{"compound": "LuMoO₄", "space_group": "C2/c, No. 15", "method": "HSE06, on the structure from r²SCAN+U, of the electrons alone, at long wavelengths", "n_max − n_min": 0.172, "refr. index": 2.187}
{"compound": "Sn₂MoO₆", "space_group": "P4₂/mnm, No. 136", "method": "HSE06, of the electrons alone, at long wavelengths", "n_max − n_min": 0.139, "refr. index": 2.164}
{"compound": "La₂ZrO₅", "space_group": "Pnma, No. 62", "method": "HSE06, of the electrons alone, at long wavelengths", "n_max − n_min": 0.018, "refr. index": 1.939}
{"compound": "orthorhombic Y2TiO5", "space_group": "Pnma", "method": "HSE06, of the electrons alone, at long wavelengths", "n_max − n_min": 0.027, "refr. index": 1.965}
{"compound": "Rb₂Mo₃O₁₀", "space_group": "C2/c, No. 15", "method": "r²SCANh, of the electrons alone, at long wavelengths", "n_max − n_min": 0.076, "refr. index": 1.721}
{"compound": "La₂CoGaO₆", "space_group": "R3̄, No. 148", "method": "r²SCAN, of the electrons alone, at long wavelengths", "n_max − n_min": 0.049, "refr. index": 2.405}
{"compound": "Ca₂Pd₃O₈", "space_group": "C2/m, No. 12", "method": "r²SCAN, of the electrons alone, at long wavelengths", "n_max − n_min": 0.621, "refr. index": 2.497}
{"compound": "Ag2Ga2Te3S", "space_group": "C2", "method": "HSEsol, of the electrons alone, at long wavelengths", "n_max − n_min": 0.044, "refr. index": 2.873}
{"compound": "Li₄Ta₃NbO₁₂", "space_group": "R3, No. 146", "method": "r²SCANh, of the electrons alone, at long wavelengths", "n_max − n_min": 0.015, "refr. index": 2.113}
{"compound": "Nd₃AlO₆", "space_group": "Cmc2₁, No. 36", "method": "r²SCAN, of the electrons alone, at long wavelengths", "n_max − n_min": 0.021, "refr. index": 1.965}
{"compound": "scheelite-type SrMoO4", "space_group": "I41/a", "expt.": "refractive index = 1.91 (at 589 nm)", "method": "HSE06, of the electrons alone, at long wavelengths", "n_max − n_min": 0.001, "refr. index": 1.808}
{"compound": "Mn₃WO₆", "space_group": "R3̄, No. 148", "method": "HSE06, on the structure from r²SCAN+U+rVV10, of the electrons alone, at long wavelengths", "n_max − n_min": 0.023, "refr. index": 2.186}
{"compound": "ZnIn₂SnP₄", "space_group": "I4̄2m, No. 121", "method": "r²SCANh, of the electrons alone, at long wavelengths", "n_max − n_min": 0.007, "refr. index": 3.064}
{"compound": "hexagonal GdInO₃", "method": "HSE06, on the structure from r²SCAN, of the electrons alone, at long wavelengths", "n_max − n_min": 0.019, "refr. index": 1.976}
{"compound": "ZrSnF₆", "space_group": "P2/c, No. 13", "method": "PBE0, of the electrons alone, at long wavelengths", "n_max − n_min": 0.105, "refr. index": 1.643}
{"compound": "Ca₃NbO₆", "space_group": "Cmc2₁, No. 36", "method": "HSE06, on the structure from r²SCAN, of the electrons alone, at long wavelengths", "n_max − n_min": 1.550, "refr. index": 2.393}